{"compound": "Au2ScZn", "space_group": "No. 225", "method": "DFT-HSE06", "calculated band gap [eV]": 0.00}
{"compound": "C6H16CoN10O8", "space_group": "P-1", "method": "r2SCAN0", "calculated band gap [eV]": 6.32}
{"compound": "BGa2InSb4", "space_group": "No. 160", "method": "AM05", "calculated band gap [eV]": 0.00}
{"compound": "Al2N4SnZn", "space_group": "No. 6", "method": "r2SCAN+rVV10", "calculated band gap [eV]": 1.20}
{"compound": "Nb5Se2", "space_group": "No. 139", "method": "HSE06+D3(BJ)", "calculated band gap [eV]": 0.00}
{"compound": "OPZr3", "space_group": "No. 148", "system": "R-3 order with 62% unlike pairs", "method": "DFT-r2SCAN", "calculated band gap [eV]": 0.00}
{"compound": "In3S4", "space_group": "No. 65", "system": "on the lattice of Sc3S4", "method": "DFT-HSE06", "calculated band gap [eV]": 0.00}
{"compound": "Al2Pd", "space_group": "No. 225", "system": "at 8 GPa", "method": "DFT-HSE06", "calculated band gap [eV]": 0.00}
{"compound": "Al15Hf5La3O37", "space_group": "No. 9", "method": "HISS", "remark": "doubtful: the cells may differ in a second way, such as a distortion that only some of them made, so their differences needn't come from the stated change", "calculated band gap [eV]": 6.57}
{"compound": "CsNbO4Rb2", "space_group": "No. 121", "method": "DFT-HSE06", "calculated band gap [eV]": 4.86}
{"compound": "ordered TiCl1.5Br1.5", "space_group": "No. 38", "method": "vdW-DF-cx", "remark": "doubtful: the gap is so narrow that the bands may be crossed or inverted", "calculated band gap [eV]": 0.12}
{"compound": "ordered Ta0.5Nb0.5Co2", "space_group": "No. 164", "method": "DFT-r2SCAN", "calculated band gap [eV]": 0.00}
{"compound": "ordered Hf0.75Zr0.25O2", "space_group": "No. 121", "method": "HSE06@PBE", "calculated band gap [eV]": 6.44}
{"compound": "Pb6SSe4Te", "space_group": "No. 156", "system": "+2.4% biaxial strain in the (0001) plane", "method": "r2SCAN50", "calculated band gap [eV]": 2.37}
{"compound": "ordered SbGaS0.5Se2.5", "space_group": "No. 164", "system": "-0.5% uniaxial strain along [11-20]", "method": "PBEsol+D3(BJ)", "calculated band gap [eV]": 0.00}
{"compound": "MgHf2Pt4Zn", "space_group": "R-3m", "system": "-1.2% uniaxial strain along [0001]", "method": "OFR2", "calculated band gap [eV]": 0.00}
{"compound": "Mo2NiSi2", "space_group": "No. 12", "system": "+1% uniaxial strain along [001]", "method": "OFR2", "calculated band gap [eV]": 0.00}
{"compound": "BaHgI2O2Pb", "space_group": "No. 8", "method": "GW (G0W0 from r2SCAN)", "calculated band gap [eV]": 3.81}
{"compound": "Ga6PSb5", "space_group": "Pmmm", "method": "SCAN+rVV10", "calculated band gap [eV]": 0.00}
{"compound": "Ca3In2O6", "space_group": "No. 139", "method": "DD-PBE0", "calculated band gap [eV]": 2.89}
{"compound": "Au2CeSn2", "space_group": "No. 139", "method": "DFT-r2SCAN", "calculated band gap [eV]": 0.00}
{"compound": "Mg2Cd2ZnS5", "space_group": "Cm", "method": "B1WC", "calculated band gap [eV]": 3.02}
{"compound": "Al2AsInN2", "space_group": "No. 156", "system": "on the lattice of GaAl2N2As", "method": "DFT-PBEsol", "calculated band gap [eV]": 0.00}
{"compound": "CoNb4NiW2", "space_group": "No. 166", "system": "+1% biaxial strain in the (0001) plane", "method": "DFT-PBEsol", "calculated band gap [eV]": 0.00}
{"compound": "LiNaRaSnTe4", "space_group": "No. 82", "method": "mBJ", "calculated band gap [eV]": 1.50}
{"compound": "CsFeSb", "space_group": "No. 129", "system": "at 4 GPa", "method": "DFT-PBEsol", "calculated band gap [eV]": 0.00}
{"compound": "S6Ti2W", "space_group": "No. 187", "system": "on the lattice of WMo2S6", "method": "r2SCAN+D3(BJ)", "calculated band gap [eV]": 0.00}
{"compound": "CoCuNi2Pt4", "space_group": "No. 99", "method": "optPBE-vdW", "calculated band gap [eV]": 0.00}
{"compound": "Ni3AgCu2Au2", "space_group": "R3m", "method": "DFT-HSE06", "calculated band gap [eV]": 0.00}
{"compound": "Rh5Co", "space_group": "P-3m1", "system": "+0.5% biaxial strain in the (0001) plane", "method": "BEEF-vdW", "calculated band gap [eV]": 0.00}
{"compound": "zinc blende magnesium selenide", "system": "+1.12% shear strain between [001] and [110]", "method": "DFT-r2SCAN", "calculated band gap [eV]": 3.30, "experiment": "unstrained MgSe (zinc blende, F-43m): band gap 4.05 eV (300 K)"}
{"compound": "AsCuPZr2", "space_group": "No. 156", "method": "DFT-HSE06", "calculated band gap [eV]": 0.00}